Calculations on (ethylcyclopentadienyl)(pyrrolyl)ruthenium adsorbed on a full inhibitor layer of (dimethylamino)trimethylsilane (bound by SiMe3(NMe2) + H* → SiC3H9* + C2H7N; 2.8 per nm²) on amorphous SiO₂ film surface with an areal OH density of 4.1/nm² (1.45 nm² periodic slab model) with transition-state theory on r2SCAN+rVV10 (remark: not checked against measurements; one patch of a glass that a learned potential made; the slab has a lower form; with estimated vibrations) yield a decadic logarithm of the molecular desorption rate constant in s⁻¹ at 150 °C of 11.9.
Calculations on Si(NCO)4 adsorbed on a full inhibitor layer of butanethiol (bound by BuSH → C4H9S* + ½ H2; 6.1 per nm²) on Cu (111), bare (1.48 nm² periodic slab model) with transition-state theory on optB88-vdW//r2SCAN+rVV10 (remark: not checked against measurements; with estimated vibrations) yield a decadic logarithm of the molecular desorption rate constant in s⁻¹ at 150 °C of 12.4.
Calculations on tetrakis(dimethylamido)zirconium adsorbed on a full inhibitor layer of butanethiol (bound by BuSH → C4H9S* + ½ H2; 6.1 per nm²) on W (110), bare (1.48 nm² periodic slab model) with transition-state theory on optB88-vdW//r2SCAN+rVV10 (remark: not checked against measurements; with estimated vibrations) yield a decadic logarithm of the molecular desorption rate constant in s⁻¹ at 150 °C of 12.2.
With transition-state theory on HSE06-D3(BJ)//r2SCAN+rVV10, we obtain for tetrakis(dimethylamido)hafnium adsorbed on a full inhibitor layer of pinacolborane (bound by HBpin + H* → BC6H12O2* + H2; 3.3 per nm²) on amorphous HfO2 with 6.7 OH per nm² (1.19 nm² cell) (remark: not checked against measurements; one patch of a glass that a learned potential made; with estimated vibrations) a decadic logarithm of the molecular desorption rate constant in s⁻¹ at 150 °C of 12.3.
Calculations on HfCl4 adsorbed on a full inhibitor layer of (dimethylamino)trimethylsilane (bound by SiMe3(NMe2) + H* → SiC3H9* + C2H7N; 2.3 per nm²) on hydroxylated rutile-type SnO₂(110) with 4.7 μ1-OH and 4.7 μ2-OH per nm² (1.29 nm² periodic slab model) with transition-state theory on HSE06-D3(BJ)//r2SCAN+rVV10 (remark: not checked against measurements; sensitive to the slab's thickness; with estimated vibrations) yield a decadic logarithm of the molecular desorption rate constant in s⁻¹ at 150 °C of 12.8.
Calculations on tetrakis(dimethylamido)hafnium adsorbed on a full inhibitor layer of diethyl disulfide (bound by Et2S2 → 2 C2H5S*; 2.5 per nm²) on Ru (0001), bare (1.57 nm² periodic slab model) with transition-state theory on optB88-vdW//r2SCAN+rVV10 (remark: not checked against measurements; with estimated vibrations) yield a decadic logarithm of the molecular desorption rate constant in s⁻¹ at 150 °C of 9.9, a decadic logarithm of the molecular desorption rate constant in s⁻¹ at 250 °C of 11.7 and a decadic logarithm of the molecular desorption rate constant in s⁻¹ at 350 °C of 12.9.
With transition-state theory on HSE06-D3(BJ)//r2SCAN+rVV10, we obtain for H2 adsorbed on a full inhibitor layer of bis(dimethylamino)dimethylsilane (bound by SiMe2(NMe2)2 + H* → SiC4H12N* + C2H7N; 2.8 per nm²) on (0001) surface of wurtzite CoO bearing 5.7 bridging OH groups per square nanometre, representing cobalt native oxide (1.40 nm² periodic slab model) (remark: r2SCAN+rVV10 missed its lab check on layers' densities and losses) a decadic logarithm of the molecular desorption rate constant in s⁻¹ at 150 °C of 11.8, a decadic logarithm of the molecular desorption rate constant in s⁻¹ at 250 °C of 11.8, a decadic logarithm of the molecular desorption rate constant in s⁻¹ at 350 °C of 11.8 and a decadic logarithm of the molecular desorption rate constant in s⁻¹ at 450 °C of 11.7.
With transition-state theory on optB88-vdW//r2SCAN+rVV10, we obtain for H2 adsorbed on a full inhibitor layer of butylphosphonic acid (bound by BuPO3H2 + H* → PC4H10O3* + H2; 5.1 per nm²) on silicon (100) surface, 2×1 dimer reconstruction, with one hydrogen atom on each dimer atom (1.18 nm² periodic slab model) (remark: r2SCAN+rVV10 missed its lab check on layers' densities and losses) a decadic logarithm of the molecular desorption rate constant in s⁻¹ at 150 °C of 12.0, a decadic logarithm of the molecular desorption rate constant in s⁻¹ at 250 °C of 12.0, a decadic logarithm of the molecular desorption rate constant in s⁻¹ at 350 °C of 12.0 and a decadic logarithm of the molecular desorption rate constant in s⁻¹ at 450 °C of 12.0.
Calculations on bis(acetylacetonato)dioxomolybdenum adsorbed on a full inhibitor layer of butanethiol (bound by BuSH → C4H9S* + ½ H2; 5.6 per nm²) on clean TiN (100) facet (1.78 nm² periodic slab model) with transition-state theory on optB88-vdW//r2SCAN+rVV10 (remark: not checked against measurements; its electronic state is in doubt; the reference layer relaxed to a lower form; with estimated vibrations) yield a decadic logarithm of the molecular desorption rate constant in s⁻¹ at 150 °C of 10.0, a decadic logarithm of the molecular desorption rate constant in s⁻¹ at 250 °C of 11.7 and a decadic logarithm of the molecular desorption rate constant in s⁻¹ at 350 °C of 12.8.
Calculations on MoCl5 adsorbed on a full inhibitor layer of acetylacetone (enol) (bound by Hacac + OH* → C5H7O2* + H2O; 3.1 per nm²) on amorphous Ta₂O₅ film surface with an areal OH density of 4.7/nm² (1.27 nm² periodic slab model) with transition-state theory on HSE06-D3(BJ)//r2SCAN+rVV10 (remark: not checked against measurements; one patch of a glass that a learned potential made; the slab has a lower form; with estimated vibrations) yield a decadic logarithm of the molecular desorption rate constant in s⁻¹ at 550 °C of 11.4.
With transition-state theory on optB88-vdW//r2SCAN+rVV10, we obtain for (tert-butyl)phosphine adsorbed on germanium (100) surface, 2×1 dimer reconstruction, with one hydrogen atom on each dimer atom (1.28 nm² periodic slab model) (remark: not checked against measurements) a decadic logarithm of the molecular desorption rate constant in s⁻¹ at 150 °C of 12.2 and a decadic logarithm of the molecular desorption rate constant in s⁻¹ at 250 °C of 13.0.
With transition-state theory on optB88-vdW//r2SCAN+rVV10, we obtain for tricarbonyl(trimethylenemethane)ruthenium adsorbed on a full inhibitor layer of aniline (bound by aniline → C6H6N* + ½ H2; 3.9 per nm²) on 0.50 ML O/Mo(110) in the (2×1) phase (3-fold hollow sites) (1.82 nm² periodic slab model) (remark: not checked against measurements; with estimated vibrations) a decadic logarithm of the molecular desorption rate constant in s⁻¹ at 150 °C of 12.0.